gas-phase reaction CoCp(CO) + Si(NH2)4 → CoH(NHSi(NH2)3)Cp(CO), second reactant: a molecular model of an amino group; surface modeled: silicon nitride
functional: PBE0-D3(BJ)//ωB97X-D3(BJ)
remark: not checked against measurements
TS enthalpy relative to isolated reactants (triplet surface, T = 298 K): 127.2 kJ/mol

hexagonal ruthenium (P63/mmc), cleavage fracture on a (0001) plane decorated with Mg_Ru substitutional defects, 3.95 Mg atoms/nm² (1 per 4 primitive surface cells), charge-neutral supercell, cleaved between atomic layers 2.13 Å apart, Mg on the relaxed cleavage surface
functional: r²SCAN
partial charge on magnesium from Bader analysis: 1.46 e
minimum Mg-Ru distance: 2.772 Å
vertical position of Mg with respect to the outermost host atom (positive outward): 0.61 Å

slab of Si(110) whose top-layer atoms are each capped with one H, etch step (*Si)(*SiH)2Si(OH) + H2O(g) → (*SiH)2Si(OH)2 + *SiH (H2O breaking the Si-Si back bond), 1.25 nm² surface cell
functional: r2SCAN+rVV10
ZPE correction to the activation energy from the adsorbed state: -0.02 eV
zero-point energy correction to the TS energy with respect to the isolated reactants: 0.05 eV
vibrational zero-point correction to ΔE_ads of the unreacted molecule: 0.08 eV
ΔE_ZPE for forming the product from the separated reactants: -0.01 eV

tetragonal Hf0.5Zr0.5O2 (P42/nmc), coherent with the (011) plane of the polar phase at -2% biaxial strain, in its own most stable orientation, one SQS supercell (Hf16Zr16O64)
functional: HSE06 on r2SCAN+rVV10 geometries
remark: not checked against measurements
calculated band gap E_g: 5.87 eV

GaMe3 adsorbed on Ir(111), with a quarter layer of O in fcc hollows (2×2), adsorbed as the whole molecule, 0.98 per square nanometre
functional: rev-vdW-DF2
remark: not checked against measurements; at best metastable, as a reacted form is lower in r2SCAN+rVV10
ΔE_ads (negative means binding): -0.72 eV

dissociation C3H7NO3 ⇌ C3H6NO3⁻ + H⁺ in water, ligand, in any protonation state: L-serinate
functional: r2SCAN-D4/SMD//B3LYP-D4 with no outer waters and a literature proton hydration energy
remark: the same calculation in ωB97M-V/SMD missed its lab check; the method's mean absolute error on like measurements is 3.4 log units
dissociation constant (pKa, 25 °C): 11.3

hydroxyl-terminated beta-Ga2O3(010) with 5.8 terminal and 5.8 bridged OH per nm², band of the Ga-O stretch of OH bonded to Ga (the highest in wavenumber of 3 such; 4 modes per cell), cell area 1.4 nm²
functional: r2SCAN+rVV10
remark: such values missed their lab check in r2SCAN+rVV10; noisy force constants
intensity-weighted average harmonic wavenumber: 658 cm-1
vibrational wavenumber in the harmonic approximation with hydrogen exchanged for deuterium: 646 cm-1

ethanethiol on the bare AlN(10-10) surface, adsorbed as the whole molecule, 1.08 per square nanometre
functional: RPBE-D3//r2SCAN+rVV10
remark: not checked against measurements; at best metastable, as a reacted form is lower in r2SCAN+rVV10
ΔE_ads (negative means binding): -1.36 eV